We ran GGA-PBEsol on RuHf4 in No. 87 and found that its C33 is 230.6 GPa, its C44 is 68.50 GPa, its Poisson's ratio from the Hill-averaged bulk and shear moduli is 0.302, its longitudinal sound speed in the polycrystalline material is 3.912 km s⁻¹, its polycrystalline transverse sound velocity is 2.085 km s⁻¹ and its Debye temperature from elastic constants is 258.2 K.
We ran GGA-PBEsol on YScInN3 in P3m1 and found that its C33 is 343.2 GPa, its C44 is 89.10 GPa, its Poisson's ratio from the Hill-averaged bulk and shear moduli is 0.260, its longitudinal sound speed in the polycrystalline material is 7.171 km s⁻¹, its polycrystalline transverse sound velocity is 4.084 km s⁻¹ and its Debye temperature from elastic constants is 579.8 K.
We ran rVV10 on Ge3Bi2S6 in No. 160 and found that its C33 is 41.36 GPa, its C44 is 20.08 GPa and its Poisson's ratio from the Hill-averaged bulk and shear moduli is 0.296.
When TiMoAl in P63/mmc is calculated with GGA-PBEsol, the C33 is 395.5 GPa, the C44 is 40.80 GPa, the ħω_p (directional average) is 4.180 eV, the Drude ħω_p (ab-plane component) is 4.481 eV, the intraband plasma frequency ω_p (E ∥ c) is 3.501 eV and the directionally averaged resistivity–mean free path product is 12.83 10⁻¹⁶ Ω m².
When Sr2PdAl2Ga in P-6m2 is calculated with HSE, the C33 is 42.33 GPa, the C44 is 27.40 GPa, the highest Γ-point phonon frequency of the simulation cell is 301.0 1/cm, the mixing energy relative to Sr2PdGa3 and Sr2PdAl3 in the P-6m2 structure is -20.12 meV/atom, the Poisson's ratio from the Hill-averaged bulk and shear moduli is 0.291 and the longitudinal sound speed in the polycrystalline material is 4.169 km s⁻¹.
When MoGeSi in No. 123 is calculated with GGA-PBEsol, the C33 is 436.4 GPa, the C44 is 179.9 GPa, the ħω_p (directional average) is 2.368 eV, the Drude ħω_p (ab-plane component) is 2.135 eV, the intraband plasma frequency ω_p (E ∥ c) is 2.774 eV and the directionally averaged resistivity–mean free path product is 46.40 10⁻¹⁶ Ω m².
When Ag3CaB in No. 187 is calculated with GGA-PBEsol, the C33 is 92.90 GPa, the C44 is 11.12 GPa, the ħω_p (directional average) is 5.566 eV, the Drude ħω_p (ab-plane component) is 4.226 eV, the intraband plasma frequency ω_p (E ∥ c) is 7.564 eV and the directionally averaged resistivity–mean free path product is 12.66 10⁻¹⁶ Ω m².
We ran GGA-PBEsol on ordered CdSe0.5Te0.5 in No. 122 and found that its C33 is 57.83 GPa, its C44 is 21.21 GPa, its Poisson's ratio from the Hill-averaged bulk and shear moduli is 0.357, its longitudinal sound speed in the polycrystalline material is 3.388 km s⁻¹, its polycrystalline transverse sound velocity is 1.596 km s⁻¹ and its Debye temperature from elastic constants is 170.1 K.
We ran GGA-PBEsol on AgNiTi4 in No. 123 and found that its C33 is 166.7 GPa, its C44 is 83.99 GPa, its Poisson's ratio from the Hill-averaged bulk and shear moduli is 0.316, its longitudinal sound speed in the polycrystalline material is 5.785 km s⁻¹, its polycrystalline transverse sound velocity is 2.999 km s⁻¹ and its Debye temperature from elastic constants is 401.8 K.
We ran GGA-PBEsol on ordered In0.5Al0.5P0.25Sb0.75 in No. 160 and found that its C33 is 102.5 GPa, its C44 is 22.01 GPa, its Poisson's ratio from the Hill-averaged bulk and shear moduli is 0.297, its Vickers hardness (empirical model) is 3.654 GPa, its longitudinal sound speed in the polycrystalline material is 4.182 km s⁻¹ and its polycrystalline transverse sound velocity is 2.245 km s⁻¹.
We ran GGA-PBEsol on chalcopyrite MgSiP2 and found that its C33 is 78.48 GPa, its C44 is 50.04 GPa, its Poisson's ratio from the Hill-averaged bulk and shear moduli is 0.315, its longitudinal sound speed in the polycrystalline material is 7.186 km s⁻¹, its polycrystalline transverse sound velocity is 3.736 km s⁻¹ and its Debye temperature from elastic constants is 453.2 K.
We ran HSE03 on CoV2 in No. 140 and found that its C33 is 409.7 GPa, its C44 is 76.22 GPa, its Poisson's ratio from the Hill-averaged bulk and shear moduli is 0.386, its longitudinal sound speed in the polycrystalline material is 6.526 km s⁻¹, its polycrystalline transverse sound velocity is 2.813 km s⁻¹ and its Debye temperature from elastic constants is 411.0 K.
We ran HSE on W2NiCoSb4 in No. 164 and found that its C33 is 255.3 GPa, its C44 is 129.3 GPa, its Poisson's ratio from the Hill-averaged bulk and shear moduli is 0.276, its longitudinal sound speed in the polycrystalline material is 4.868 km s⁻¹, its polycrystalline transverse sound velocity is 2.708 km s⁻¹ and its Debye temperature from elastic constants is 341.7 K.
When Mg2SrAs2 in No. 139 is calculated with GGA-PBEsol, the C33 is 78.75 GPa, the C44 is 1.69 GPa and the Poisson's ratio from the Hill-averaged bulk and shear moduli is 0.370.
We ran GGA-PBEsol on RhRuLa2Ge2 in No. 115 and found that its C33 is 99.18 GPa, its C44 is 21.74 GPa, its ħω_p (directional average) is 2.662 eV, its Drude ħω_p (ab-plane component) is 2.466 eV, its intraband plasma frequency ω_p (E ∥ c) is 3.015 eV and its directionally averaged resistivity–mean free path product is 23.92 10⁻¹⁶ Ω m².
We ran GGA-PBEsol on V4As2CN in No. 164 and found that its C33 is 348.8 GPa, its C44 is 154.8 GPa, its Poisson's ratio from the Hill-averaged bulk and shear moduli is 0.278, its longitudinal sound speed in the polycrystalline material is 7.390 km s⁻¹, its polycrystalline transverse sound velocity is 4.098 km s⁻¹ and its Debye temperature from elastic constants is 603.0 K.